Calculations on an ordered monolayer of the silanetriol C12H28O3Si (O-H* + R-Si(OH)3 → O-Si(OH)2R* + H2O, R = dodecyl) on hydroxylated α-Al$_{2}$O$_{3}$(0001) surface with 15.3 bridging OH groups per nm² (surface density 5.11 molecules per nm², 1 in each cell) with BEEF-vdW on rev-vdW-DF2 geometries (remark: this kind of calculation missed its lab check; such changes were mostly too negative; the silanes aren't cross-linked) yield a work function shift relative to the uncoated surface, from the vacuum potential step in the absence of band bending of 1.02 eV.

With r²SCAN+rVV10 on rev-vdW-DF2 geometries, we obtain for an ordered monolayer of the amine C12H27N (R-NH2 → RNH2*, R = dodecyl) on bare monoclinic HfO2(-111) (4.58 molecules per nm², 2 per cell) (remark: this kind of calculation missed its lab check; such changes were mostly too negative) a work function shift relative to the uncoated surface, from the vacuum potential step in the absence of band bending of -2.73 eV.

With rev-vdW-DF2, we obtain for an ordered monolayer of the thiol C10H5F17S (R-SH → RS* + ½ H2, R = 1H,1H,2H,2H-perfluorodecyl) on (111) face of bare copper (surface density 3.04 molecules per nm², 1 in each cell) (remark: this kind of calculation missed its lab check; without the metal adatoms that real thiolates bind; such changes were mostly too negative) a work function shift relative to the uncoated surface of 0.07 eV.

With optB88-vdW on rev-vdW-DF2 geometries, we obtain for an ordered monolayer of the carboxylic acid C12H24O3 (R-COOH → RCOO* + ½ H2, R = 11-hydroxyundecyl) on (110) face of bare molybdenum (surface density 3.58 molecules per nm², 1 in each cell) (remark: this kind of calculation missed its lab check; such changes were mostly too negative; noisy by about 0.05 eV; a carboxylate has bent over, and binds through its carbon too) a work function shift relative to the uncoated surface of -0.74 eV.